First-principles data

rev-vdW-DF2 gives the reaction SiI2OC(CH3)(CHC(CH3)(O))* → acac* + SiI2* on Ni/Si-terminated NiSi(010) (axes b < a < c) (acac: acetylacetonate) (remark: this method missed its lab check; the saddle has no imaginary mode on a rigid slab; the barrier may be too low, as DFT didn't follow the whole path) an activation barrier relative to the adsorbed reactant of 0.86 eV.
rev-vdW-DF2 predicts that the reaction C2* → 2 C* on Rh(100) (remark: this method missed its lab check) has an activation barrier relative to the adsorbed reactant of 0.79 eV.
rev-vdW-DF2 predicts that the reaction CC(O)O* → CO2* + C* on Ir(100) (remark: this method missed its lab check) has an activation barrier relative to the adsorbed reactant of 0.61 eV.
RPBE//rev-vdW-DF2 predicts that the reaction H2O* → OH* + H* on Ru(0001) precovered with 1.3 cod per nm² (1.59 nm² cell, cod: 1,5-cyclooctadiene) has an activation barrier relative to the adsorbed reactant of 0.73 eV and a transition-state energy relative to the separately adsorbed products of 1.01 eV.